{"compound": "clean W(110)", "system": "reaction HfCp(OMe)3 → C8H13HfO3* + H* (by C-H scission; HfCp(OMe)3 = (cyclopentadienyl)trimethoxohafnium) at a full inhibitor layer of (dimethylamino)trimethylsilane (bound by SiMe3(NMe2) → SiC5H14N* + ½ H2; 2.0 per nm²), 1.48 nm² slab cell, gas phase at 10 Pa", "method": "transition-state theory on r²SCAN+rVV10", "remark": "not checked against measurements; assumes that the H is carried off; the inhibitors move aside, over an unknown barrier; with estimated vibrations", "log10 of the site-normalised net rate (s⁻¹) at 150 °C, parallel reactions not considered": -9.2, "log10 of the site-normalised net rate (s⁻¹) at 250 °C, parallel reactions not considered": -8.9, "log10 of the site-normalised net rate (s⁻¹) at 350 °C, parallel reactions not considered": -8.6}
{"compound": "bare Cu(111)", "system": "MoO2Cl2 adsorbed, 0.88 nm² cell", "method": "transition-state theory on rev-vdW-DF2//r²SCAN+rVV10", "remark": "this method missed its lab check on desorption", "activation energy for molecular desorption from the Arrhenius equation at 250 °C [eV]": 0.78, "150 °C rate constant for desorption as the intact molecule, as log10(k/s⁻¹)": 7.4, "250 °C rate constant for desorption as the intact molecule, as log10(k/s⁻¹)": 9.2, "350 °C rate constant for desorption as the intact molecule, as log10(k/s⁻¹)": 10.4, "450 °C rate constant for desorption as the intact molecule, as log10(k/s⁻¹)": 11.2}
{"compound": "clean Mo(110)", "system": "Cl atom (in ClMoO; bonded to Mo, and to Mo of the surface) of reacted MoOCl4 (split into ClMoO (on Mo) and 3 × Cl (on Mo)), θ = 0.89 nm⁻²", "method": "PBEsol ΔSCF on r²SCAN+rVV10 geometries", "remark": "its lab check passed, but had no case like this; other products may be lower", "Cl 2p3/2 core-level binding energy (CLBE, Fermi-level reference, aligned to one measured peak) [eV]": 198.93}
{"compound": "gaseous InMe2(dmae)", "system": "name: (2-dimethylaminoethoxo)dimethylindium", "method": "PBE0-D3(BJ)//ωB97X-D3(BJ)", "remark": "not checked against measurements; the ion is at best metastable; a dipole-bound anion wouldn't show in this basis", "electron affinity (adiabatic, anion rearranged) [eV]": -0.08}
{"compound": "MgO", "space_group": "Fm-3m", "system": "interstitial Cl", "method": "HSE06", "remark": "a lower state may be missing; the guest may have taken a host atom's site; a charge may not be stable; a further charge may be stable; this method missed its lab check", "upper limit of the stable charge-state range [e]": 1}
{"compound": "Si(111) with every top Si atom bearing a single H", "system": "etch step (*Si)SiBr3 + Br(g) → *Si• + SiBr4(g) (Br• breaking the last Si-Si back bond), surface unit cell of 1.15 nm²", "method": "RPBE//r²SCAN+rVV10", "remark": "r2SCAN+rVV10 missed its lab check on barriers; a barrierless path may exist; its electronic state is in doubt; semilocal DFT tends to lower or remove radicals' barriers; without the halogen atom's spin-orbit coupling", "transition-state energy relative to the separated reactants [eV]": 0.32}
{"compound": "reaction TiCp2* → Ti(Cp)* + (Cp)* on Si-terminated C54-TiSi2(111)", "method": "rev-vdW-DF2", "remark": "this method missed its lab check; DFT didn't follow the whole path", "forward activation barrier from the adsorbed reactant [eV]": 0.81}
{"compound": "supported Pt_4 cluster on bare ZrN(100)", "system": "no chemical reaction with the support", "method": "RPBE", "remark": "the same calculation in r2SCAN+rVV10 missed its lab check; the program warned about an electronic state", "energy of the heaped or upright form less the flat-lying form [eV]": 0.77}